1. (10-10) GaAl2As3 surface [P6_3mc, No. 186], d_slab = 10.4 Å: HSE06 mean NN distance 2.419 angstrom, slab thickness between the outermost nuclei 8.621 angstrom, closest atom–atom distance 2.351 angstrom
2. (1 1 0) MnFe2Ni surface [P4mm, No. 99], d_slab = 6.9 Å: PBEsol (remark: doubtful) mean NN distance 2.397 angstrom, slab thickness between the outermost nuclei 5.536 angstrom, closest atom–atom distance 2.364 angstrom
3. (11-20) Ti4SiC2Sb surface [P-6m2, No. 187], d_slab = 7.8 Å: r2SCAN mean NN distance 2.216 angstrom, slab thickness between the outermost nuclei 7.633 angstrom, closest atom–atom distance 1.991 angstrom
4. (1 0 0) IrNi4 surface [I4/m, No. 87], d_slab = 8.4 Å: PBEsol mean NN distance 2.421 angstrom, slab thickness between the outermost nuclei 7.511 angstrom, closest atom–atom distance 2.365 angstrom
5. LaZnAs2 [P4/nmm], (100) surface, 6.1 Å film: r2SCAN mean NN distance 2.700 angstrom, slab thickness between the outermost nuclei 4.371 angstrom, closest atom–atom distance 2.434 angstrom
6. Mg3La4Ge [P4/mmm], (110) surface, 11.1 Å film: r2SCAN mean NN distance 3.255 angstrom, slab thickness between the outermost nuclei 8.493 angstrom, closest atom–atom distance 2.989 angstrom
7. Nb2CSSe [P3m1, No. 156], freestanding sheet, 1-layer slab: r2SCAN+D3(BJ) mean NN distance 2.362 angstrom, vertical distance between the top and bottom atoms 5.764 angstrom, cell parameter a 3.296 angstrom
8. (0 1 0) MgCdHg3Te5 surface [Imm2, No. 44], d_slab = 6.9 Å: r2SCAN mean NN distance 2.787 angstrom, slab thickness between the outermost nuclei 5.124 angstrom, closest atom–atom distance 2.735 angstrom
9. EuAuAs [P63/mmc], (11-20) surface, 4.4 Å film: PBEsol mean NN distance 2.702 angstrom, slab thickness between the outermost nuclei 2.307 angstrom, closest atom–atom distance 2.556 angstrom
10. (0 0 1) NiAl3 surface [Pnma, No. 62], d_slab = 4.8 Å: r2SCAN mean NN distance 2.331 angstrom, slab thickness between the outermost nuclei 2.679 angstrom, closest atom–atom distance 2.258 angstrom
11. (11-20) VFe4AlSi2 surface [R-3m, No. 166], d_slab = 5.9 Å: r2SCAN mean NN distance 2.359 angstrom, slab thickness between the outermost nuclei 4.199 angstrom, closest atom–atom distance 2.329 angstrom
12. (1 1 0) BaSrIn surface [F-43m, No. 216], d_slab = 14.4 Å: r2SCAN mean NN distance 3.498 angstrom, slab thickness between the outermost nuclei 11.79 angstrom, closest atom–atom distance 3.420 angstrom
13. (1 0 0) Y2ScGe2 surface [P4/mbm, No. 127], d_slab = 10.9 Å: r2SCAN mean NN distance 2.787 angstrom, slab thickness between the outermost nuclei 9.724 angstrom, closest atom–atom distance 2.558 angstrom
14. AgCu4Al2, (100) film, about 8 Å thick (on the ordered crystal's own axes), with Rh for the outermost Ag: PBEsol mean NN distance 2.477 angstrom, vertical distance between the top and bottom atoms 6.176 angstrom, first-neighbor distance from a substitutional site to the film's host atoms 2.558 angstrom
15. Ta3GeSi5 [C2], (001) surface, 19.8 Å film: r2SCAN (remark: doubtful: the cell may not be fully relaxed) mean NN distance 2.553 angstrom, slab thickness between the outermost nuclei 18.06 angstrom, closest atom–atom distance 2.490 angstrom
16. ZrSe2Br2 [P-1, No. 2], freestanding sheet, 1-layer slab: HSE06+D3 mean NN distance 2.559 angstrom, vertical distance between the top and bottom atoms 4.257 angstrom, cell parameter a 6.809 angstrom, unit-cell parameter b 12.42 angstrom